[DFT-r2SCAN] (102) platinum manganese surface (space group #123): work function Φ = 4.11 eV
[PBEsol+DMFT at 600 K, paramagnetic] V2MgS3 (space group #194): maximum root-mean-square z component of the instantaneous local moment in DMFT = 3.02 μ_B, largest long-lived local moment along one axis in paramagnetic DMFT = 2.89 μ_B, paramagnetic DFT+DMFT gap = 1.3 eV
[G₀W₀@r²SCAN, with r²SCAN's spin-orbit correction] SnZn2Se4 (space group #121), light: 520, lifetime: 1, gap: G0W0, bands: semilocal: computed energy gap of the cell's light-absorbing material = 2.27 eV
[DFT-r2SCAN] Ba3CS (space group #160): crystallographic density Dx = 3.81 g cm⁻³, energy above the convex hull of competing phases = 44 meV per atom, atomisation energy per atom = 4.31 eV/atom, electronic DOS g(EF) = 0.44 per eV per atom
[r²SCAN+rVV10] MnSb2Se5 (space group #143) (remark: the magnetic order is undecided): maximum local magnetic moment = 3.22 μ_B, magnetization = 0.16 T, magnitude of the spin polarization at the Fermi level = 86 %, energy of the lowest non-ferromagnetic order relative to the ferromagnetic state = 0.0 meV per magnetic atom
[r²SCAN+rVV10] ZrZnBi2O6 (space group #14): net magnetic moment μ = 0.00 μ_B/atom
[DFT-r2SCAN] TiScCN (space group #160): modulus of rigidity (G) = 173 GPa, Young modulus = 414 GPa
[DFT-r2SCAN] BiSbCl8 (space group Pnma), (100) surface: surface energy σ = 0.03 J/m2
[r²SCAN+rVV10] PCl5 (space group P4/nmm): computed energy band gap = 2.93 eV
[r²SCAN+rVV10] tungsten triselenide (space group #1): formation enthalpy = -0.43 eV/atom
[r²SCAN+rVV10] beta-PbO (space group Pbcm): K0 = 29 GPa; vs observed: bulk modulus 22.7 GPa (massicot, single crystal, isothermal, single-crystal XRD compression)
[DFT-r2SCAN] LiTi2VS4 (space group P-3m1): modulus of rigidity (G) = 54 GPa, Young modulus = 129 GPa
[DFT-r2SCAN] Mo3CrC3 (space group Amm2): net magnetic moment μ = 0.00 μ_B/atom
[DFT-r2SCAN] VGe (space group P213): crystallographic density Dx = 7.23 g cm⁻³, energy above the convex hull of competing phases = 75 meV per atom, atomisation energy per atom = 4.54 eV/atom, electronic DOS g(EF) = 0.46 per eV per atom
[DFT-r2SCAN] Fe2ScGe (space group #194): average volume per atom = 15.9 Å³ per atom
[DFT-r2SCAN] AlIn4N5 (space group #9): formation enthalpy = -0.38 eV/atom
[DFT-r2SCAN] (121) sodium beryllate surface (space group #72): surface energy σ = 0.75 J/m2
[HSE06 with spin-orbit coupling] Tl2PoTe3 (space group #166): HSE06 band gap including spin–orbit coupling = 0.07 eV, E_inv (HSE06, negative for inverted bands) = -0.35 eV
[DFT-r2SCAN] Al11La5 (space group #44): net magnetic moment μ = 0.00 μ_B/atom
[DFT-r2SCAN] CoLi2N (space group #71): crystallographic density Dx = 3.11 g cm⁻³, energy above the convex hull of competing phases = 19 meV per atom, atomisation energy per atom = 3.53 eV/atom
[r²SCANh] TiTl2O5 (space group #62): average volume per atom = 12.7 Å³ per atom
[DFT-r2SCAN] Zn3BN3 (space group #143): formation enthalpy = -0.33 eV/atom
[DFT-r2SCAN] 3R-zirconium dichloride (space group #160): formation enthalpy = -1.96 eV/atom; vs observed: ZrCl2 (phase not stated): formation enthalpy -520 kJ/mol
[DFT-HSE06] TiGeO3 (space group R-3): computed energy band gap = 1.91 eV